Calculated properties

Q: What does the study of adsorption in HSE06 (starting from r²SCAN's structures) give for the (100) surface of LiCr2Mo3O12 [P-1]?
A: The OH adsorption energy (HSE06) is 0.17 eV.

Task: estimate the the study of adsorption in HSE06 (starting from r²SCAN's structures) result for the (001) facet of lithium manganese iron oxide LiMnFeO4 [P4_122] (slab: large).
Answer: OH adsorption energy (HSE06) 0.82 eV